{"compound": "As1 Zr2", "space_group": "P4/nmm", "method": "r2SCAN+rVV10", "V/N [Å3/atom]": 19.7}